Simulation summary

## RhIr$_3$As$_4$I$_4$, 2D sheet
LDA results
remark: doubtful
vacuum work function: 4.78 eV

## ZrHfN$_2$ (P4/mmm, No. 123), (110) surface plane, 4.6-Å-thick slab
PBEsol results
vacuum work function: 2.82 eV

## Li2ZnGe (F-43m), (110) surface, 6.5 Å film
LDA results
vacuum work function: 4.07 eV

## GeTe (germanium monotelluride), substitutional Sb on the Ge site in a sheet, Sb doping level: 5.56%
PBE results
vacuum work function: 3.52 eV

## B2 ScRh (Pm-3m), (110) surface, 9.0 Å film
SCAN results
vacuum work function: 4.15 eV

## TaMoS4 (Pm), sheet, 2 layers
PBE+D3(BJ) results
vacuum work function: 6.00 eV

## trigonal dititanium carbide (R$\bar{3}$m, No. 166), (11$\bar{2}$0) surface plane, 7.7-Å-thick slab
PBE results
vacuum work function: 3.12 eV

## Ga$_5$NP$_3$As (Imm2, No. 44), (100) surface plane, 5.6-Å-thick slab
LDA results
vacuum work function: 5.17 eV

## Mg3Sn, (0001) film, about 13 Å thick
PW91 results
vacuum work function: 3.62 eV

## C (R-3m), sheet, 4 layers
LDA results
remark: doubtful
vacuum work function: 4.52 eV
experimental value: C (graphene): work function = 4.5 eV (monolayer, neutral graphene)

## Al$_6$CuPt$_2$ (P$\bar{3}$m1, No. 164), (10$\bar{1}$0) surface plane, 10.8-Å-thick slab
PBEsol results
vacuum work function: 4.36 eV

## MoP (P-6m2), (11-20) surface, 6.4 Å film
PBE results
vacuum work function: 4.63 eV

## WVSi$_4$ (C2/m, No. 12), (110) surface plane, 5.9-Å-thick slab
r²SCAN results
vacuum work function: 4.97 eV

## Ag2CuSn (Pmn21), (100) surface, 6.9 Å film
LDA results
vacuum work function: 4.84 eV

## Nb$_2$C (niobium subcarbide), thin film exposing the (100) face, ~11 Å thick
LDA results
vacuum work function: 3.61 eV

## CoCu (P-6m2), (11-20) surface, 6.1 Å film
PBEsol results
vacuum work function: 4.59 eV